- parallel bilayer InSe with AbbA BccB stacking, notation starts at the bottom, capitals mark anions, subject to a perpendicular field D/ε0, positive when directed upward, structure kept fixed, step is the potential change from the lower vacuum to the upper, net of the bare applied-field drop: HSE06 on r²SCAN+rVV10 geometries (remark: not checked against measurements) step in electrostatic potential at an applied E-field of -2 V nm⁻¹ -2854.1 mV, step in electrostatic potential at an applied E-field of 0 V nm⁻¹ 0.3 mV, step in electrostatic potential at an applied E-field of 2 V nm⁻¹ 2854.6 mV
- 3-layer WSe2 slab with the stacking sequence AbA BcB CaC, notation starts at the bottom, capitals mark anions, subject to a perpendicular field D/ε0, positive when directed upward, structure kept fixed, step is the potential change from the lower vacuum to the upper, net of the bare applied-field drop: rev-vdW-DF2 (remark: not checked against measurements) step in electrostatic potential at an applied E-field of -2 V nm⁻¹ -3509.4 mV, step in electrostatic potential at an applied E-field of -1 V nm⁻¹ -1807.5 mV, step in electrostatic potential at an applied E-field of -0.4 V nm⁻¹ -787.1 mV, step in electrostatic potential at an applied E-field of 0 V nm⁻¹ -106.7 mV, step in electrostatic potential at an applied E-field of 0.4 V nm⁻¹ 573.7 mV, step in electrostatic potential at an applied E-field of 1 V nm⁻¹ 1594.2 mV
- bilayer MoSSe with the Se–Se interface (S–Mo–Se/Se–Mo–S) and AbA BcB stacking, notation starts at the bottom, capitals mark anions, subject to a perpendicular field D/ε0, positive when directed upward, structure kept fixed, step is the potential change from the lower vacuum to the upper, net of the bare applied-field drop: HSE06 on r²SCAN+rVV10 geometries (remark: not checked against measurements) step in electrostatic potential at an applied E-field of -2 V nm⁻¹ -2150.6 mV, step in electrostatic potential at an applied E-field of 0 V nm⁻¹ -34.8 mV, step in electrostatic potential at an applied E-field of 2 V nm⁻¹ 2080.8 mV
- 3-layer stack of BN in Ab Bc Ca stacking, notation starts at the bottom, capitals mark anions, subject to a perpendicular field D/ε0, positive when directed upward, structure kept fixed, step is the potential change from the lower vacuum to the upper, net of the bare applied-field drop: r²SCAN+rVV10 (remark: not checked against measurements) step in electrostatic potential at an applied E-field of -2 V nm⁻¹ -996.1 mV, step in electrostatic potential at an applied E-field of -1 V nm⁻¹ -379.4 mV, step in electrostatic potential at an applied E-field of -0.4 V nm⁻¹ -9.2 mV, step in electrostatic potential at an applied E-field of 0 V nm⁻¹ 237.7 mV, step in electrostatic potential at an applied E-field of 0.4 V nm⁻¹ 484.6 mV, step in electrostatic potential at an applied E-field of 1 V nm⁻¹ 855.1 mV
- a parallel bilayer of GaSe in AbbA BccB stacking, sites lettered from the bottom, anions in capitals, in an applied vertical field D/ε0, positive upward, atoms held fixed, steps are vacuum above minus below, without the applied field's own drop: r²SCAN+rVV10 (remark: not checked against measurements) step in electrostatic potential at an applied E-field of -2 V nm⁻¹ -2678.9 mV, step in electrostatic potential at an applied E-field of -1 V nm⁻¹ -1348.0 mV, step in electrostatic potential at an applied E-field of -0.4 V nm⁻¹ -549.9 mV, step in electrostatic potential at an applied E-field of 0 V nm⁻¹ -17.7 mV, step in electrostatic potential at an applied E-field of 0.4 V nm⁻¹ 514.5 mV, step in electrostatic potential at an applied E-field of 1 V nm⁻¹ 1312.7 mV
- 4L MoS2 (AbA/BcB/CaC/AbA), notation starts at the bottom, capitals mark anions, subject to a perpendicular field D/ε0, positive when directed upward, structure kept fixed, step is the potential change from the lower vacuum to the upper, net of the bare applied-field drop: r²SCAN+rVV10 (remark: not checked against measurements) step in electrostatic potential at an applied E-field of -2 V nm⁻¹ -4280.0 mV, step in electrostatic potential at an applied E-field of -1 V nm⁻¹ -2223.2 mV, step in electrostatic potential at an applied E-field of -0.4 V nm⁻¹ -989.5 mV, step in electrostatic potential at an applied E-field of 0 V nm⁻¹ -166.9 mV, step in electrostatic potential at an applied E-field of 0.4 V nm⁻¹ 655.6 mV, step in electrostatic potential at an applied E-field of 1 V nm⁻¹ 1889.2 mV
- bilayer WSSe with the S–S interface (Se–W–S/S–W–Se) and AbA BcB stacking, notation starts at the bottom, capitals mark anions, subject to a perpendicular field D/ε0, positive when directed upward, structure kept fixed, step is the potential change from the lower vacuum to the upper, net of the bare applied-field drop: HSE06 on r²SCAN+rVV10 geometries (remark: not checked against measurements) step in electrostatic potential at an applied E-field of -2 V nm⁻¹ -2166.7 mV, step in electrostatic potential at an applied E-field of 0 V nm⁻¹ -57.0 mV, step in electrostatic potential at an applied E-field of 2 V nm⁻¹ 2052.4 mV
- 3-layer-thick H-MoTe2 film stacked AbA-CaC-AbA, notation starts at the bottom, capitals mark anions, subject to a perpendicular field D/ε0, positive when directed upward, structure kept fixed, step is the potential change from the lower vacuum to the upper, net of the bare applied-field drop: LDA (remark: not checked against measurements) step in electrostatic potential at an applied E-field of -2 V nm⁻¹ -3795.2 mV, step in electrostatic potential at an applied E-field of -1 V nm⁻¹ -1898.9 mV, step in electrostatic potential at an applied E-field of -0.4 V nm⁻¹ -759.7 mV, step in electrostatic potential at an applied E-field of 0 V nm⁻¹ 0.0 mV, step in electrostatic potential at an applied E-field of 0.4 V nm⁻¹ 759.6 mV, step in electrostatic potential at an applied E-field of 1 V nm⁻¹ 1898.9 mV